First-principles data

formula	case	functional	remark	result
Ti on W's site beside O on Se's site in free-standing monolayer 2H-WSe2	-	HSE06	not checked against measurements	pairing energy (energy released on pairing) for neutral defects 0.35 eV
Pca2_1 Hf0.5Zr0.5O2 (011) slab in vacuum (4 cation layers)	polarization along the c axis, alternating Hf/Zr layers, per 37 Å² surface cell: 3 adsorbed H2O per side, 1 H⁺ moved from the positive to the negative side	LDA on r²SCAN+rVV10 geometries	not checked against measurements	specific surface energy (mean of both faces, relative to the crystal and free H2O at 0 K) -0.49 J m⁻²; formation energy relative to monoclinic P21/c bulk and gas-phase H2O at 0 K -243.9 meV per cation; energy of the parent bulk crystal relative to the bulk monoclinic (P21/c) phase 43.3 meV per cation; E_ads(H2O) per cell vs. the bare slab (negative = favourable) -11.281 eV